Computed values

- SnSSe in P3m1: PBE+D3(BJ) effective mass of electrons 0.32 mₑ
- ordered CoBr2.5Cl0.5 in Amm2: PET-OMat-S (machine-learned potential) (remark: doubtful: it includes the strain energy of another functional's geometry) formation energy from the elements -0.5 eV per atom